Calculated properties

When a Ga atom (neighbours O at 1.79, 1.88 and 1.90 Å; nearest metal Ga at 2.96 Å; 2.49 Å from the defect) with the most spin in its sphere at an O vacancy holding one H (charge 0; as H on metal; the missing O was bonded to 4 Ga; nearest metals Ga at 1.9 Å, Ga at 2.1 Å, Ga at 2.5 Å, Ga at 2.5 Å and Ga at 2.6 Å) in amorphous In-Ga oxide (In:Ga = 1:5) is calculated with LAK on r²SCAN geometries (remark: not checked against measurements; a learned potential made the glass; it may ionize in a larger cell; the isotropic part lacks core polarization; this form is never the stable one in HSE06), the A_iso(⁶⁹Ga) is 2574 MHz, the principal hyperfine parameter A_ii(⁶⁹Ga), smallest by absolute value is 2493 MHz, the ⁶⁹Ga HFC tensor principal value of intermediate magnitude is 2496 MHz and the ⁶⁹Ga hyperfine principal value (largest in magnitude) is 2733 MHz.
We ran r²SCAN molecular dynamics on the recoil ejection of OH from the surface of rearranged form of amorphous HfO2 with F, then modified (added HF: 0.8 per nm²) (T = 0 K, supercell area 1.19 nm², one trajectory following a 11.13 eV outward normal recoil of the whole OH species, with its O atom 2.52 Å deeper than the topmost atom and 2 O–Hf bonds to the surface) (remark: a learned potential made the glass) and found that its magnetisation integrated within the OH group's atomic spheres at t = 4.75 fs is 0.00 μ_B, its magnetisation integrated within the OH group's atomic spheres at t = 9.24 fs is 0.00 μ_B, its magnetisation integrated within the OH group's atomic spheres at t = 15.04 fs is 0.00 μ_B, its magnetisation integrated within the OH group's atomic spheres at t = 21.6 fs is 0.00 μ_B, its magnetisation integrated within the OH group's atomic spheres at t = 29.87 fs is 0.32 μ_B and its magnetisation integrated within the OH group's atomic spheres at t = 40.35 fs is 0.46 μ_B.
When the F-N pair (F off-centre on a vacant Ru site and interstitial N) in ruthenium metal (P6₃/mmc, No. 194) (supercell of 96 sites, pair distance 4.24 Å, 1 shared host neighbour, F with 5 and N with 5 neighbouring Ru) is calculated with r²SCAN (remark: not checked against measurements; may include binding to the vacancy beside F; the interaction reaches far, so further shells and periodic images may matter), the binding energy E_b (positive values indicate an attractive interaction) is 0.332 eV.
We ran r²SCAN on the (1 0 1) surface of dititanium nitride (P4₂/mnm, No. 136) (anti-rutile-type structure, 15.5 Å slab, relaxed in the 1×1 cell, cut between atomic planes 1.05 Å apart, with Ti outermost on both sides, for the Ti atom 2.40 Å below the outermost atom) (remark: r2SCAN probably overstates the clean faces' magnetism) and found that its z − z_bulk (z along the outward surface normal) is -0.02 Å, its in-plane shift Δr_∥ from the bulk lattice site is 0.05 Å, its Bader charge is 1.06 e, its shortest titanium-nitrogen distance is 2.06 Å and its atomic moment μ_at is 0.03 μ_B.
When W at an Al site of the [001] Σ5 (310) symmetric tilt grain boundary in θ-CuAl₂ (areal solute density 1/0.91 nm⁻²) is calculated with GGA-PBEsol (remark: not checked against measurements), the solute segregation energy to the energetically preferred site from a substitutional site in bulk CuAl₂ (negative if bound) is -0.51 eV.
When Si-C bond cleavage of the Si(OH)₃-CH₂F cluster by molecular HF in aqueous solution (pristine or plasma-exposed low-k film model) (explicit solvation by 3 further H2O, 1 mol dm⁻³ etchant, by an associative mechanism) is calculated with DLPNO-CCSD(T)/CBS//B3LYP-D4 plus ωB97M-V/SMD solvation (remark: this method missed its lab check), the free energy of activation ΔG_act (25 °C, max. rise from reactants or any prior minimum) is 156.0 kJ mol⁻¹ and the log10 of the pseudo-first-order Eyring rate constant per bond in s⁻¹ at 25 °C and 1 mol/L etchant is -14.5.
We ran HISS on vanadium on the titanium site in anatase titania (I4₁/amd, No. 141) (spin magnetic moments of 0 and 1 μB in charge states +1 and 0, respectively) (remark: such values missed their lab check) and found that its Franck–Condon relaxation energy in charge state +1 after a vertical transition from charge state 0 is 1.02 eV, its Huang–Rhys factor on the q = +1 potential energy surface, starting from the q = 0 structure is 19, its effective phonon energy ħΩ in charge state +1, along the +1/0 configuration coordinate is 46 meV, its Franck–Condon relaxation energy in charge state 0 after a vertical transition from charge state +1 is 1.28 eV, its Huang–Rhys factor on the q = 0 potential energy surface, starting from the q = +1 structure is 25 and its effective phonon energy ħΩ in charge state 0, along the +1/0 configuration coordinate is 46 meV.
When hydrolytic cleavage of the silicon–nitrogen bond of the SiCN model compound SiF₃-N(CH₃)SiH₃ by H₃O⁺ in aqueous acid (3 additional explicit water molecules, 1 M etchant, associative pathway, not the lowest path found) is calculated with PBE0-D3(BJ)/SMD//B3LYP-D4 (remark: this method missed its lab check; rough, as a constrained structure stands in for a saddle; ωB97M-V's Si-N barriers are far below those from measured etch rates), the free energy of activation ΔG_act (25 °C, max. rise from reactants or any prior minimum) is 60.2 kJ mol⁻¹.
When the H-decorated V_Ga near the Si₃N₄/polar-face Al₀.₂₅Ga₀.₇₅N interface (3.2 Å inside Al₀.₂₅Ga₀.₇₅N from interface 1, where its (0001) metal face meets Si₃N₄) is calculated with HSE06 (remark: one site in one model; not checked against measurements), the passivation reaction energy E_r (products minus reactants) using H₂ molecules as the reference, with the Fermi level halfway between the Al₀.₂₅Ga₀.₇₅N band edges is -2.77 eV.
We ran rev-vdW-DF2 on the reaction Al(N(CH3)2)2(Cp)* → Al(N(CH3)2)(Cp)* + N(CH3)2* on Al/Cu-terminated η2-CuAl(001) (axes b < c < a) and found that its Al–N distance in the transition state, breaking bond is 3.26 Å, its rigid-slab imaginary frequency at the first-order saddle point, given as a positive number is 36 cm-1, its q_ads(TS), net Bader charge is -0.62 e and its ΔE_ZPE‡ for the forward reaction is -0.02 eV.
When Fᵢ in α-quartz silicon dioxide (net magnetization 0 μB (q = +1), 1 μB (q = 0), metastable geometry for q = 0) is calculated with r²SCAN (remark: the same atoms are lower as another defect; this method missed its lab check), the ε(0/+) − E_v is 0.09 eV and the E_c − ε(0/+) is 6.52 eV.
When the band of the antisymmetric Si-N stretch of N bonded to Hf and two Si (one mode per cell) at the reacting site before the step N-H* + N-Hf(NH2)3* → (N)2Hf(NH2)2* + NH3 (earlier: HfCl4 binds at N-H and loses Cl as HCl, then NH3 replaces the grafted group's Cl with NH2, releasing HCl (three times)) on β-Si₃N₄(0001) with 6.0 NH₂/nm² and 6.0 NH/nm² (1.5 nm² supercell) is calculated with GGA-PBEsol (remark: not checked against measurements), the IR band intensity per simulation cell (electric field along the surface normal) is 50 km/mol.
When the second intermediate in the aqueous cleavage of the Ge-O bond of Ge(OH)F2-OSiH3 (a cluster model of SiGe's oxide) by HCl (3 further explicit waters, etchant at 1 mol/L, its parts already together, associative path; at this point: adduct) is calculated with ωB97M-V/SMD//B3LYP-D4, the WBI(Ge–O_leaving) is 0.64, the IAO-derived charge of the germanium center is 1.65 e, the leaving O atom charge (IAO) is -1.00 e and the Ge-Cl Wiberg bond order (new bond) is 0.71.
When ZB Zn₀.₆₇Mg₀.₃₃O containing aluminum dopants on 12.5% of cation sites and compensating cation vacancies at a site fraction of 6.25% (stress-free, Zn₂₃Mg₁₆Al₆O₄₈ SQS supercell, one configuration) is calculated with GGA-PBEsol (remark: not checked against measurements), the ΔE relative to wurtzite is 42.1 meV per formula unit.
We ran PBE0-D3(BJ)//ωB97X-D3(BJ) on the homogeneous gas-phase silylation step GeH₄ + Si₂Cl₆ → GeH₃SiCl₃ + SiHCl₃ (remark: not checked against measurements) and found that its ΔH_rxn at 298 K is -13.9 kJ mol⁻¹.
When the step Rh(CH₂CHCHCH₂)* + O* ⟶ CH₂CHCH(CH₂)O* + Rh* on the Rh(100) slab is calculated with optB88-vdW//rev-vdW-DF2 (remark: the same calculation in rev-vdW-DF2 missed its lab check; an earlier saddle may be higher), the energy barrier measured from the isolated adsorbed reactants is 1.80 eV.